DFT results

crystal  system  method  remark  result
amorphous InGaZnO_x (In/Ga/Zn molar ratio 2/1/1)  Zn atom (bonded to 5 O; to 4 O without the defect; 3.25 Å from the defect) at an O vacancy holding two H (charge +2; as one H on metal and a hydroxyl; the missing O was bonded to 1 In, 1 Ga and 2 Zn; nearest metals In at 1.8 Å, Zn at 2.0 Å, Zn at 2.2 Å, Ga at 2.4 Å and Zn at 3.6 Å)  DFT (r2SCAN)  such values missed their lab check; a learned potential made the glass; the sign means little, as η is near 1  ⁶⁷Zn quadrupole coupling C_Q (eQV_zz/h) -27.1 MHz; EFG asymmetry parameter η 0.95
bare AlN(10-10)  C atom (in C2H5O; bonded to 3 H and C) of reacted EtOH (split into C2H5O (on Al) and H (on N)), coverage 1.08 per nm²  r2SCAN on r2SCAN+rVV10 geometries  other products may be lower  initial-state Bader charge of C (no core hole) -0.09 e; Bader atomic charge q(C) in the core-hole final state, hole charge counted -1.16 e; core-hole-induced increase in the adsorbate's Bader electron count (overestimates CT) 0.16
adlayer of Cp on Mo/N-terminated β-Mo2N(001)  slab cell with a surface area of 1.08 nm²  rev-vdW-DF2  a forced packing, past saturation; the program warned about an electronic state  Φ(θ = 5.6 nm⁻²) 4.05 eV; average Bader charge per adsorbate at a coverage of 5.6 nm⁻² -0.48 e
vapor-phase ligand metathesis of SiH2I2 with Al(CH3)3 giving SiH2ICH3 and Al(CH3)2I  -  PW6B95-D3(BJ)//ωB97X-D3(BJ)  not checked against measurements  298 K reaction enthalpy -88.5 kJ/mol
polar orthorhombic HfO2 (S.G. 29, Pca21), 3.12% O site vacancies, uncompensated  stress-free Hf32O62 supercell, lowest-barrier unconstrained polarization reversal pathway found in 32 f.u.  r2SCAN+rVV10  -  transition-state cell volume normalised by the number of cation sites 32.68 Å³; calculated electronic band gap (at the transition state) 1.68 eV
hexagonal La2O3  Zn substituting for La, net spin moment: 1 μB for charge -2, 0 μB for charge -3  DFT (r2SCAN)  one charge is never the lowest (negative U); the host also self-traps holes; such values missed their lab check  PL band width W(0 K) for hole capture by the -3 state 0.46 eV
the reaction MoO(Cp)* → Mo(Cp)* + O* on Mo(321)  -  rev-vdW-DF2  this method puts whole depositions too far uphill  ΔE_rxn (species adsorbed separately) -0.03 eV
amorphous InGaZnO4 of low density (5.53 g/cm³)  O atom (bonded to 1 Ga and 3 Zn; 3.06 Å from the defect) at interstitial H (charge +1; as a hydroxyl; nearest metals In at 2.5 Å, Zn at 2.6 Å, Zn at 2.8 Å, Ga at 2.9 Å and Zn at 3.2 Å)  DFT (r2SCAN)  not checked against measurements; a learned potential made the glass; without the cell's charged background, about 0.2 eV higher per unit of positive charge; with the core hole its sign may differ  O 1s binding energy shift in the initial-state approximation, relative to the O mean in the pristine film 0.48 eV; initial-state O 1s core-level binding energy shift relative to the same atom in the defect-free structure 0.12 eV
Si-I  Re on a lattice site, charge +1, spin 1, about Td symmetry, nucleus: Si with 4 Si at 2.35 to 2.37 Å, 3.88 Å from the atom with the most spin, mean of 12 alike  hybrid DFT (HSE06)  a mean over unlike nuclei or directions; the isotropic part lacks core polarization  ²⁹Si principal hyperfine coupling constant (smallest in magnitude) -11.2 MHz; middle principal silicon-29 HFC value by magnitude -11.3 MHz; ²⁹Si principal hyperfine coupling constant of largest magnitude -16.1 MHz
the gas-phase dissociative ionization e⁻ + MoO2Cl(OMe) → MoO2(OMe)⁺ + Cl + 2 e⁻  -  CCSD(T)//ωB97X-D3(BJ)  not checked against measurements; some of this molecule's thresholds have a large triples correction  minimum energy thermochemically required for the reaction at 0 K 12.82 eV
Ru(0001) under a methylated silica monolayer that faces it with 4 hydroxyl groups per Si8O12 cell  low-k dielectric model  RPA  not checked against measurements; an idealized interface; sensitive to the k-points  thermodynamic work of adhesion 0.215 J m⁻²
reaction Ti(NH3)(Cp)* → Ti(NH2)(Cp)* + H* on N/Ti-terminated TiN(100)  -  harmonic transition-state theory on rev-vdW-DF2  this method missed its lab check on barriers  log10 of the rate constant of the forward reaction in s⁻¹ at 200 °C 9.6; log10 of the rate constant of the forward reaction in s⁻¹ at 300 °C 10.0; log10 of the rate constant of the forward reaction in s⁻¹ at 400 °C 10.3; base-10 logarithm of the per-site reverse rate constant in s⁻¹ at 300 °C and unit coverages 3.1